Calculated properties

Crystal; Space group; System; Theory; Result
NiAs-type MnSb; #194; -; r2SCAN+DMFT at 600 K with a fixed double counting; "relative change in resistivity for a tenfold reduction in the assumed scattering rate 2 %; DMFT power factor in the paramagnetic state at 600 K 0.2 μW/(cm K²); electronic thermal conductivity at 600 K from DMFT 7.6 W/(m K)"
Co₂VGa; #225; -; r2SCAN+DMFT at 600 K with a fixed double counting; "relative change in resistivity for a tenfold reduction in the assumed scattering rate 30 %; electronic contribution to the thermal conductivity of the paramagnetic phase at 600 K (DMFT) 9.1 W/(m K)"
Fe2Be; I4/mcm; u: 6.3, j: 0.4, double counting: fixed, bands: r2scan, kelvin: 600; r2SCAN+DMFT at 600 K with U = 6.3 eV, J = 0.4 eV and a fixed double counting; relative change in resistivity for a tenfold reduction in the assumed scattering rate 61 %
Pr2Co15Ga2; R-3m; -; r2SCAN+DMFT at 600 K with a fixed double counting; "relative change in resistivity for a tenfold reduction in the assumed scattering rate 19 %; electronic contribution to the thermal conductivity of the paramagnetic phase at 600 K (DMFT) 15.7 W/(m K)"
FeCo5Ga4; P4/mmm; -; r2SCAN+DMFT at 600 K with a fixed double counting; "relative change in resistivity for a tenfold reduction in the assumed scattering rate 41 %; DMFT power factor in the paramagnetic state at 600 K 3.4 μW/(cm K²); electronic contribution to the thermal conductivity of the paramagnetic phase at 600 K (DMFT) 15.2 W/(m K)"
CrFeP; #62; -; r2SCAN+DMFT at 600 K with a fixed double counting; "relative change in resistivity for a tenfold reduction in the assumed scattering rate 6 %; DMFT power factor in the paramagnetic state at 600 K 0.1 μW/(cm K²); electronic contribution to the thermal conductivity of the paramagnetic phase at 600 K (DMFT) 4.8 W/(m K)"
FeZn; #123; -; r2SCAN+DMFT at 600 K with a fixed double counting; "relative change in resistivity for a tenfold reduction in the assumed scattering rate 14 %; DMFT power factor in the paramagnetic state at 600 K 0.1 μW/(cm K²); electronic contribution to the thermal conductivity of the paramagnetic phase at 600 K (DMFT) 12.7 W/(m K)"
FeCo2Sn3; Pmma; -; r2SCAN+DMFT at 600 K with a fixed double counting; "relative change in resistivity for a tenfold reduction in the assumed scattering rate 44 %; electronic contribution to the thermal conductivity of the paramagnetic phase at 600 K (DMFT) 15.7 W/(m K)"
Fe₂Co₃Ge; #164; double counting: fixed, bands: r2scan, kelvin: 600; r2SCAN+DMFT at 600 K with a fixed double counting; "relative change in resistivity for a tenfold reduction in the assumed scattering rate 7 %; DMFT power factor in the paramagnetic state at 600 K 3.4 μW/(cm K²); electronic contribution to the thermal conductivity of the paramagnetic phase at 600 K (DMFT) 9.6 W/(m K)"
Fe₃GaGe₂; #191; j: 1.3, double counting: fixed, bands: r2scan, kelvin: 600; r2SCAN+DMFT at 600 K with J = 1.3 eV and a fixed double counting; "relative change in resistivity for a tenfold reduction in the assumed scattering rate 5 %; DMFT power factor in the paramagnetic state at 600 K 0.3 μW/(cm K²); electronic contribution to the thermal conductivity of the paramagnetic phase at 600 K (DMFT) 8.4 W/(m K)"
Gd₂Co₃Ga₉; #63; -; r2SCAN+DMFT at 600 K with a fixed double counting; relative change in resistivity for a tenfold reduction in the assumed scattering rate 86 %
Nd₂Fe₁₅Co₂; #166; -; r2SCAN+DMFT at 600 K with a fixed double counting; "relative change in resistivity for a tenfold reduction in the assumed scattering rate 6 %; electronic contribution to the thermal conductivity of the paramagnetic phase at 600 K (DMFT) 13.8 W/(m K)"
Co3Ga; P63/mmc; -; r2SCAN+DMFT at 600 K with a fixed double counting; relative change in resistivity for a tenfold reduction in the assumed scattering rate 53 %
GdRuSb₂; #129; -; r2SCAN+DMFT at 600 K with a fixed double counting; relative change in resistivity for a tenfold reduction in the assumed scattering rate 89 %
post-perovskite CaRhO₃; -; -; r2SCAN+DMFT at 600 K; relative change in resistivity for a tenfold reduction in the assumed scattering rate 48 %
full-Heusler Co₂FeGe; -; -; r2SCAN+DMFT at 600 K with a fixed double counting; "relative change in resistivity for a tenfold reduction in the assumed scattering rate 10 %; DMFT power factor in the paramagnetic state at 600 K 10.4 μW/(cm K²); electronic contribution to the thermal conductivity of the paramagnetic phase at 600 K (DMFT) 10.1 W/(m K)"
Fe₄Ni₃; #139; double counting: fixed, bands: r2scan, kelvin: 600; r2SCAN+DMFT at 600 K with a fixed double counting; "relative change in resistivity for a tenfold reduction in the assumed scattering rate 7 %; DMFT power factor in the paramagnetic state at 600 K 0.2 μW/(cm K²); electronic contribution to the thermal conductivity of the paramagnetic phase at 600 K (DMFT) 18.4 W/(m K)"
YFe5B2; P4/mmm; double counting: fixed, bands: r2scan, kelvin: 600; r2SCAN+DMFT at 600 K with a fixed double counting; "relative change in resistivity for a tenfold reduction in the assumed scattering rate 10 %; DMFT power factor in the paramagnetic state at 600 K 0.1 μW/(cm K²); electronic contribution to the thermal conductivity of the paramagnetic phase at 600 K (DMFT) 14.2 W/(m K)"
ErFe₈Al₄; #139; -; r2SCAN+DMFT at 600 K with a fixed double counting; "relative change in resistivity for a tenfold reduction in the assumed scattering rate 8 %; DMFT power factor in the paramagnetic state at 600 K 0.1 μW/(cm K²); electronic contribution to the thermal conductivity of the paramagnetic phase at 600 K (DMFT) 11.6 W/(m K)"
BiRu₂O₇; #24; -; r2SCAN+DMFT at 600 K; "relative change in resistivity for a tenfold reduction in the assumed scattering rate 34 %; electronic contribution to the thermal conductivity of the paramagnetic phase at 600 K (DMFT) 7.8 W/(m K); DMFT power factor in the paramagnetic state at 600 K 0.0 μW/(cm K²)"
Mg₃Ni₂Zn; #227; -; r2SCAN+DMFT at 600 K with a fixed double counting; relative change in resistivity for a tenfold reduction in the assumed scattering rate 85 %
LuMn₆Sn₆; #191; -; r2SCAN+DMFT at 600 K with a fixed double counting; "relative change in resistivity for a tenfold reduction in the assumed scattering rate 1 %; DMFT power factor in the paramagnetic state at 600 K 0.0 μW/(cm K²); electronic contribution to the thermal conductivity of the paramagnetic phase at 600 K (DMFT) 6.6 W/(m K)"
NdFe₂P₂; #139; j: 1.3, double counting: fixed, bands: r2scan, kelvin: 600; r2SCAN+DMFT at 600 K with J = 1.3 eV and a fixed double counting; "relative change in resistivity for a tenfold reduction in the assumed scattering rate 45 %; electronic contribution to the thermal conductivity of the paramagnetic phase at 600 K (DMFT) 15.5 W/(m K)"
Th2Zn17-type Y₂Co₁₇; -; -; r2SCAN+DMFT at 600 K with a fixed double counting; "relative change in resistivity for a tenfold reduction in the assumed scattering rate 18 %; electronic contribution to the thermal conductivity of the paramagnetic phase at 600 K (DMFT) 21.1 W/(m K)"
Sr5Ti5O13; P-1; double counting: fixed, bands: r2scan, kelvin: 600; r2SCAN+DMFT at 600 K with a fixed double counting; relative change in resistivity for a tenfold reduction in the assumed scattering rate 62 %
CuPtO₂; #47; double counting: fixed, bands: r2scan, kelvin: 600; r2SCAN+DMFT at 600 K with a fixed double counting; relative change in resistivity for a tenfold reduction in the assumed scattering rate 87 %
Heusler Ni₂MnSi; -; -; r2SCAN+DMFT at 600 K with a fixed double counting; "relative change in resistivity for a tenfold reduction in the assumed scattering rate 20 %; DMFT power factor in the paramagnetic state at 600 K 2.6 μW/(cm K²); electronic contribution to the thermal conductivity of the paramagnetic phase at 600 K (DMFT) 14.5 W/(m K)"
Zr₂MnFe₃; #166; j: 1.4, double counting: fixed, bands: r2scan, kelvin: 600; r2SCAN+DMFT at 600 K with J = 1.4 eV and a fixed double counting; "relative change in resistivity for a tenfold reduction in the assumed scattering rate 2 %; DMFT power factor in the paramagnetic state at 600 K 0.0 μW/(cm K²); electronic contribution to the thermal conductivity of the paramagnetic phase at 600 K (DMFT) 10.8 W/(m K)"
Fe₅Co₄Ge; #166; double counting: fixed, bands: r2scan, kelvin: 600; r2SCAN+DMFT at 600 K with a fixed double counting; "relative change in resistivity for a tenfold reduction in the assumed scattering rate 4 %; DMFT power factor in the paramagnetic state at 600 K 1.4 μW/(cm K²); electronic contribution to the thermal conductivity of the paramagnetic phase at 600 K (DMFT) 12.0 W/(m K)"
MnCo7; Fm-3m; -; r2SCAN+DMFT at 600 K with a fixed double counting; "relative change in resistivity for a tenfold reduction in the assumed scattering rate 40 %; DMFT power factor in the paramagnetic state at 600 K 3.6 μW/(cm K²); electronic contribution to the thermal conductivity of the paramagnetic phase at 600 K (DMFT) 44.7 W/(m K)"
Fe₅Ga₂Si; #139; -; r2SCAN+DMFT at 600 K with a fixed double counting; "relative change in resistivity for a tenfold reduction in the assumed scattering rate 8 %; electronic contribution to the thermal conductivity of the paramagnetic phase at 600 K (DMFT) 12.4 W/(m K)"
Zr₂Mn₃Ni; #166; j: 1.1, double counting: fixed, bands: r2scan, kelvin: 600; r2SCAN+DMFT at 600 K with J = 1.1 eV and a fixed double counting; "relative change in resistivity for a tenfold reduction in the assumed scattering rate 2 %; DMFT power factor in the paramagnetic state at 600 K 0.0 μW/(cm K²); electronic contribution to the thermal conductivity of the paramagnetic phase at 600 K (DMFT) 11.0 W/(m K)"